Q: What does r²SCAN give for Ti4SnC2S in P-6m2?
A: The CIE 1976 lightness is 75, the a* is 0.00, the color parameter b* is 6 and the C* is 6.

Q: What does r²SCAN give for SrNi4Si6 in I-42m, no. 121?
A: The CIE 1976 lightness is 78, the a* is -4, the color parameter b* is -3 and the C* is 5.

Q: What does r²SCAN give for Y3SbS2 in P-3m1, no. 164?
A: The CIE 1976 lightness is 65, the a* is 8, the color parameter b* is 18 and the C* is 20.

Q: What does r²SCAN give for BaNi12B6 in R-3m?
A: The CIE 1976 lightness is 78, the a* is 0.00, the color parameter b* is 5 and the C* is 5.

Task: estimate the r²SCAN result for Tb2BiO2 in I4/mmm.
Answer: CIE 1976 lightness 68, a* 28, color parameter b* 38 and C* 47

Task: estimate the r²SCAN result for Ta2Nb2Pd in I4/mmm, no. 139.
Answer: CIE 1976 lightness 84, a* -2, color parameter b* 9 and C* 9

Q: What does r²SCAN give for LuPtP in P-6m2, no. 187?
A: The CIE 1976 lightness is 72, the a* is 1, the color parameter b* is 6 and the C* is 6.

Q: What does r²SCAN give for V2CrPd in P4/mmm, no. 123?
A: The CIE 1976 lightness is 79, the a* is -2, the color parameter b* is -1 and the C* is 2.